DFT results

## 3C-silicon carbide (space group F$\bar{4}$3m, no. 216), substitutional Zn on the Si site (ZnSi), -2 charge state, 1 × 10²⁰ defects per cm³, excluding phonon scattering by free carriers
r²SCAN + T-matrix and Boltzmann transport results
remark: this method missed its lab check on dopants that give free carriers
mean rate of pure mass-difference scattering of phonons by defects at 2 THz: 0.13 ns⁻¹
mean rate of pure mass-difference scattering of phonons by defects at 3 THz: 0.81 ns⁻¹
mean rate of pure mass-difference scattering of phonons by defects at 4 THz: 3.6 ns⁻¹
mean rate of pure mass-difference scattering of phonons by defects at 6 THz: 56 ns⁻¹
mean rate of pure mass-difference scattering of phonons by defects at 8 THz: 120 ns⁻¹
mean rate of pure mass-difference scattering of phonons by defects at 12 THz: 47 ns⁻¹